Calculated properties

PW91 predicts that the neutral O vacancy (V_O) in 3R-silver indium oxide (28-atom cell, from the pure elements) (remark: doubtful: it includes the strain energy of another functional's geometry) has a formation energy E_f of 2.93 eV. LDA gives a neutral Nb-on-Ti antisite defect (Nb_Ti) (site 2 of 2) in titanium niobium vanadium oxide Ti2NbVO8 [P1, No. 1] (36-atom cell, from the pure elements) a formation energy E_f of 1.23 eV. PET-MAD-S 1.6 (machine-learned potential) predicts that neutral interstitial Ga (Ga_i) in Sc-Ga-Bi compound Sc2GaBi3 [P-6m2, No. 187] (24-atom cell, from the pure elements) (remark: doubtful) has a formation energy E_f of 0.43 eV. MACE-MPA-0 (machine-learned potential) gives a neutral Fe-on-Ru antisite defect (Fe_Ru) in Fe-Ru compound Fe7Ru [Im-3m, No. 229] (32-atom cell, Ru-rich) a formation energy E_f of -0.54 eV. TPSS gives a neutral Y-on-Sc antisite (site 1 of 3) in YSc3AlN5 [Cm] (30-atom cell, from the pure elements) (remark: doubtful: it includes the strain energy of another functional's geometry) a formation energy E_f of 1.02 eV. rev-vdW-DF2 gives the neutral Te vacancy (V_Te) in 2H-tungsten ditelluride [P6_3/mmc, No. 194] (under +2.4% of biaxial strain in the (0001) plane, 24-atom cell, W-rich) a formation energy E_f of 3.22 eV. GGA-PBEsol gives a neutral V vacancy in CV2 [P-3m1] (27-atom cell, V-rich) a formation energy E_f of 4.80 eV. r²SCAN gives the neutral S vacancy (V_S) (next to 3 Cd and 1 Zn) in ordered Cd0.5Zn0.5S [P3m1, No. 156] (36-atom cell, from the pure elements) (remark: doubtful: it includes the strain energy of another functional's geometry) a formation energy E_f of 2.49 eV.